Crystal; Symmetry; System; experiment; Theory; Remark; Result
rock-salt GaN; Fm-3m; -; -; the study of doping limits (r2SCAN, against HSE06's band edges); -; "n-type doping limit below the conduction band minimum -0.19 eV; Fermi-level limit for hole doping, measured upward from the top of the valence band 0.94 eV"
1T-iridium ditelluride; -; -; -; r2SCAN+D4; -; magnetization M 0.00 μB per atom
(101) Rh3B surface; Pnma, No. 62; -; -; r2SCAN meta-GGA; -; surface formation energy 2.26 J m⁻²
cotunnite-type calcium fluoride; -; -; "CaF2 (Fm-3m): cohesive energy 370 kcal/mol (total bonding energy per mole of formula units); CaF2 (fluorite, Fm-3m): density 3.2 g/cm³"; r2SCAN meta-GGA; -; "density 3.52 g/cm3; energy above the lowest-energy combination of other phases 35 meV per atom; cohesive energy 5.49 eV/atom"
Fe3Co; P4/mmm; (100) surface; -; r2SCAN meta-GGA; on the Fe side of (100), next to Fe; "activation barrier Ea for N2(ads) dissociation calculated with the r2SCAN functional 1.52 eV; N2 dissociation barrier starting from the gas-phase molecule at the r2SCAN level 0.54 eV; final-state energy for N2 dissociation onto adjacent sites (r2SCAN) -0.25 eV; r²SCAN transition state energy for dissociative chemisorption of N2 0.541 eV"
(010) PbZr2Ho surface; Cmcm, No. 63; -; -; r2SCAN meta-GGA; -; hydrogen adsorption energy calculated with the r²SCAN functional 0.00 eV
Ru5Hf4Dy; P4/mmm, No. 123; -; -; r2SCAN meta-GGA; 4f moments left out; magnetization M 0.00 μB per atom
Tb2SrO4; Pnma, No. 62; -; -; r2SCAN meta-GGA; -; K0 117 GPa
Sn6CoGd2; Cmmm, No. 65; -; -; r2SCAN meta-GGA; -; magnetization M 0.00 μB per atom
CdBaCl4; P4/nbm, No. 125; -; -; r2SCAN+rVV10; -; "density 3.74 g/cm3; energy above the lowest-energy combination of other phases 32 meV per atom; cohesive energy 3.66 eV/atom"
(110) In2AsTe surface; P4/mmm, No. 123; -; -; r2SCAN meta-GGA; -; E_vac − EF 4.38 eV
C15 CaPt2; Fd-3m; -; -; r2SCAN meta-GGA; -; formation enthalpy -1.03 eV/atom
Hf4C3P; R-3m; -; -; r2SCAN meta-GGA; -; formation enthalpy -1.15 eV/atom
AlZn2AgTe4; I-42m, No. 121; -; -; an optimally tuned hybrid (PBE-based); -; "tuned short-range Hartree–Fock exchange fraction 34.4 %; spread of the Wannier function used for tuning 3.45 Å²"
GaCaLiF6; P-31c, No. 163; -; -; r2SCAN+rVV10; -; "G 36 GPa; Young's modulus E 92 GPa"
Pd8Ta; I4/mmm, No. 139; -; -; r2SCAN meta-GGA; -; formation enthalpy -0.33 eV/atom
holmium tantalate (HoTaO4); C2/c, No. 15; O vacancy (V_O); -; the study of a defect in DD-RSH-CAM (with r2SCAN's lattice and size correction); 4f levels left out; "EA − E_VBM of the defect (DD-RSH-CAM) 5.93 eV; DD-RSH-CAM depth of the defect's deepest level from the nearer band edge 2.79 eV; anion vacancy donor level below the conduction band minimum (DD-RSH-CAM) 2.39 eV"
potassium tin tribromide (KSnBr3); Pnma, No. 62; -; -; r2SCAN+rVV10; -; mean atomic volume 31.9 Å³ per atom
GaHgSbTe; R3m, No. 160; -; -; HSE06 hybrid DFT; -; "calculated direct gap Eg^dir 0.15 eV; density 6.76 g/cm3; energy above the lowest-energy combination of other phases 11 meV per atom"
Ti4AlGe7; I-4m2; -; -; DFT (PBEsol); -; magnetization M 0.00 μB per atom
Sn4PdCa23O32; Cmmm, No. 65; -; -; r2SCANh; -; formation enthalpy -2.87 eV/atom
low-temperature clinopyroxene VLiSi2O6; -; -; -; r2SCAN+U; -; calculated energy gap 1.81 eV
CrLi4O5; C2/c, No. 15; -; -; HSE06 hybrid DFT; -; calculated direct gap Eg^dir 2.63 eV
Cu2Mg2Ca3P4; P-3m1, No. 164; Co in an interstitial position (Co_i); -; the study of a defect (r2SCAN, against HSE06's band edges); -; "defect formation energy at mid-gap under the most favorable growth conditions 2.26 eV; interstitial E_f at EF = Eg/2 (elemental chemical potential) 2.26 eV"